{"formula": "Pca2₁ Hf0.5Zr0.5O2 with 3.12% Mg on cation sites, compensated by vacancies on 1.56% of O sites", "case": "(001) film with εxx = εyy = +1% in the film plane, one Zr16Hf15MgO63 SQS supercell, homogeneous reversal, former spacer layers carrying the polarization afterwards and former polar layers acting as spacers", "xc": "HSE06 on r²SCAN+rVV10 geometries", "calculated band gap Eg (at the transition state) [eV]": 5.19}
{"formula": "B1-phase AlN with Ga occupying 12.5% and La occupying 12.5% of cation sites", "case": "zero pressure, one Al36Ga6La6N48 SQS", "xc": "HSE06 on r²SCAN+rVV10 geometries", "remark": "this method missed its lab check", "calculated band gap Eg (counting any defect levels) [eV]": 3.09}